DFT results

Task: estimate the rev-vdW-DF2 result for the (001) surface of Ba2Ag2S2Se (C2/m) (5.9 Å film).
Answer: ionization potential (IP) 4.5 eV

Q: What does BEEF-vdW give for a (100)-oriented surface of Ni-In compound Ni₈In (I4/mmm) (d_slab = 7.6 Å)?
A: The N(E) within ~0.2 eV of EF is 1.644 states/eV per atom, the spin polarization P close to the Fermi level is -77.62 % and the largest single-site spin moment (m_max) is 0.708 Bohr magnetons.

Q: What does DFT-HSE06 give for a film, in (110) orientation, of Sc-Au compound ScAu (thickness ~14 Å, Ti replacing the outermost Sc atoms)?
A: The work function Φ is 3.8 eV.

Task: estimate the DFT-HSE06 result for Lu2NbVO8 (I-4m2).
Answer: cell volume per atom 14 Å³ per atom

Task: estimate the DFT-PBEsol result for a (112̄0)-oriented surface of Sc-Pt-Ga compound Sc₄Pt₃Ga (R3̄m) (d_slab = 11.6 Å).
Answer: surface energy 1.3 J/m2

Q: What does revPBE0 give for Sr₅CaSeTe₅ (Cm) (remark: doubtful: it includes the strain energy of another functional's geometry)?
A: The formation energy referenced to the C2/m phases of Sr₆SeTe₅ and Ca₆SeTe₅ is 5.956 meV atom⁻¹.

Q: What does BEEF-vdW give for W substituting for Nb in Nb3Cr3C (Fd-3m) (1 in 12)?
A: The N(E) within ~0.4 eV of EF is 0.884 states/eV per atom.

Task: estimate the DFT-PBEsol result for a (110)-oriented surface of Co-Pt-Zn compound Co₄Pt₅Zn (P4/mmm) (d_slab = 3.8 Å).
Answer: N(E) within ~0.2 eV of EF 1.227 states/eV per atom, spin polarization P close to the Fermi level -70.28 % and largest single-site spin moment (m_max) 2.084 Bohr magnetons

Task: estimate the r2SCAN+D3(BJ) result for a sheet of ThNI (P4/nmm) (1 layer).
Answer: ionization potential (IP) 6.2 eV

Task: estimate the DFT-r2SCAN result for a (010)-oriented surface of Cd₅ZnO₆ (cadmium zinc oxide) (C2/m) (d_slab = 4.9 Å).
Answer: average nearest-neighbor distance ⟨dNN⟩ 2.214 Å, height difference between the highest and lowest nuclei in the film 3.167 Å and minimum interatomic distance 2.145 Å

Task: estimate the DFT-r2SCAN result for the (11-20) surface of Co2NiAl4 (R3m) (6.8 Å film).
Answer: surface energy 1.7 J/m2

Q: What does DFT-r2SCAN give for a neutral vacancy on the manganese sublattice (VMn) in MgMn₂Te₄ (magnesium manganese telluride) (I4₁/amd) (28 atoms per supercell)?
A: The mean outward relaxation of the nearest neighbours around the defect is 0.005 Å and the largest displacement of a host atom is 0.173 Å.